DFT results

Compound	Case	Functional	Remark	Result
a Si vacancy near the interface of SiO2 on Si(111)	1.9 Å into the Si from interface 1, at a site bonded to 4 Si	hybrid DFT (HSE06)	one site in one model; a metastable level; a nearby site is lower; a lower state of another sort isn't counted; this method missed its lab check; includes rebonding	vertical level above valence band of Si (charge 0 to -1) 1.38 eV; relaxation energy after the vertical transition (charge 0 to -1) 0.32 eV; vertical level above valence band of Si (charge -1 to 0) 0.51 eV; relaxation energy after the vertical transition (charge -1 to 0) 0.56 eV; mass-weighted displacement ΔQ between the charge states (0/-1) 6.8 amu^½ Å
interstitial H in the Si3N4/Si(111) interface region	5.8 Å into Si from interface 1, 2 Si bonds at q = +1, 1 Si bonds at q = -1	hybrid DFT (HSE06)	one site in one model; a metastable level; this method missed its lab check; includes rebonding	vertical level above valence band of Si (charge -1 to 0) 0.32 eV; relaxation energy after the vertical transition (charge -1 to 0) 0.45 eV; mass-weighted displacement ΔQ between the charge states (0/-1) 5.1 amu^½ Å